Simulation summary

Within linear response in PBEsol, TmZr2Sn (Cmcm) is found to have a dimensionless e-ph coupling constant of 0.26.

the Zr-Rh-In compound ZrRhIn5 (P4/mmm) was studied in linear response in r2SCAN, where its dimensionless e-ph coupling constant equals 0.44.

Hf2Ni2Si3 (hafnium nickel silicide) (Cmcm) was studied in linear response in r2SCAN, where its dimensionless e-ph coupling constant equals 0.32.

SbSc3Se2 (P-3m1) was studied in linear response in r2SCAN, where its dimensionless e-ph coupling constant equals 0.53.

Sc3ZrN4 (scandium zirconium nitride) (Pm-3m) (spin-orbit: if heavy) was studied in linear response in r2SCAN, where its dimensionless e-ph coupling constant equals 0.27.

Within linear response in r2SCAN, SmNi2Ge2 (samarium nickel germanide) (I4/mmm) (spin-orbit: if heavy) is found to have a dimensionless e-ph coupling constant of 0.47.

the Zr-Ni-Pd compound Zr2Ni2Pd (P4/mbm) was studied in linear response in r2SCAN, where its dimensionless e-ph coupling constant equals 0.41.

the Ba-Zn-In compound BaZnIn (Pnma) (spin-orbit: if heavy) was studied in linear response in r2SCAN, where its dimensionless e-ph coupling constant equals 0.80.

Within linear response in r2SCAN, Na2Pd6P (Fm-3m) is found to have a dimensionless e-ph coupling constant of 0.21.

La4Cu (I4/m) was studied in linear response in PBEsol, where its dimensionless e-ph coupling constant equals 1.30.

CaZrAs2 (calcium zirconium arsenide) (I41/amd) (spin-orbit: if heavy) was studied in linear response in r2SCAN, where its dimensionless e-ph coupling constant equals 0.22.

Ca5Al9 (R-3m) was studied in linear response in r2SCAN, where its dimensionless e-ph coupling constant equals 0.33.

α-Al11La3 was studied in linear response in r2SCAN, where its dimensionless e-ph coupling constant equals 0.27.

Tb4Se5 (terbium selenide) (I4/m) was studied in linear response in r2SCAN, where its dimensionless e-ph coupling constant equals 0.37.

Within linear response in r2SCAN, the Sc-Hf-Sn compound ScHf2Sn (Cmcm) is found to have a dimensionless e-ph coupling constant of 0.34.

ScTi4N5 (scandium titanium nitride) (C2/m) was studied in linear response in r2SCAN, where its dimensionless e-ph coupling constant equals 0.61.

Zr4SiC3 (P63/mmc) was studied in linear response in r2SCAN, where its dimensionless e-ph coupling constant equals 0.49.

Sr2Ag3Al (Cm) was studied in linear response in r2SCAN, where its dimensionless e-ph coupling constant equals 0.40.

Within linear response in r2SCAN, Ru3Al2B2 (Cmmm) is found to have a dimensionless e-ph coupling constant of 0.98.

Within linear response in r2SCAN, ZrReGe (P-62m) is found to have a dimensionless e-ph coupling constant of 0.28.

Ti5Sn3O (P63/mcm) was studied in linear response in r2SCAN, where its dimensionless e-ph coupling constant equals 0.39.

Within linear response in PBEsol, I2SeTh2 (R-3m) is found to have a dimensionless e-ph coupling constant of 0.36.

Within linear response in r2SCAN, platinum digermanide (PtGe2) (Pnnm) is found to have a dimensionless e-ph coupling constant of 0.45.

Within linear response in PBEsol, the Zr-In compound Zr3In (Pm-3m) is found to have a dimensionless e-ph coupling constant of 0.38.